| Crystal | Theory | Enthalpy of formation [eV/atom] |
|---|---|---|
| alpha-MoGe2 | PET-OMAD-S (machine-learned potential) | -0.25 |